Simulation summary

- hydrogen interstitial (H_i) in amorphous Ga-Zn oxide with Ga:Zn = 1:2, site average: HISS (remark: a learned potential made the glass; leaves out levels buried in the valence band, so may be too shallow) filled Kohn-Sham level of H relative to the conduction band minimum (charge -1) -3.14 eV
- interstitial H in a non-crystalline In-Ga-Zn mixed oxide (In:Ga:Zn = 1:3:2 by moles of metal), site with 2 Zn neighbours, averaged over 4 sites: hybrid DFT (HSE06) (remark: a learned potential made the glass; probably too shallow; leaves out levels buried in the valence band) filled Kohn-Sham level of H relative to the conduction band minimum (charge -1) -2.30 eV
- interstitial H in amorphous In-Ga-Zn oxide (In:Ga:Zn = 5:1:3), mean over 7 sites with 1 In + 1 Zn around the site: hybrid DFT (HSE06) (remark: a learned potential made the glass; probably too shallow; leaves out levels buried in the valence band) filled Kohn-Sham level of H relative to the conduction band minimum (charge -1) -1.55 eV
- interstitial H in a non-crystalline In-Ga-Zn mixed oxide (In:Ga:Zn = 4:2:3 by moles of metal), site with 2 In neighbours, averaged over 6 sites: hybrid DFT (HSE06) (remark: a learned potential made the glass; probably too shallow; leaves out levels buried in the valence band) filled Kohn-Sham level of H relative to the conduction band minimum (charge -1) -1.80 eV
- hydrogen interstitial (H_i) in amorphous In-Zn oxide with In:Zn = 1:2, site-averaged (7 sites) with 1 In + 1 Zn in the surrounding shell: hybrid DFT (HSE06) (remark: a learned potential made the glass; probably too shallow; leaves out levels buried in the valence band; some of its traps are shallow in r2SCAN, and may ionise in a larger cell) filled Kohn-Sham level of H relative to the conduction band minimum (charge -1) -1.60 eV